Computed values

formula & space group & case & theory & result \\
\hline
CaMg2Sb2 & P-3m1 & (10-11) surface, 7.1 Å film & HSE & CBM depth below vacuum 3.51 eV \\
ScZr$_3$Si$_4$ & No. 44 & - & GGA-PBE & computed band-gap energy 0.00 eV \\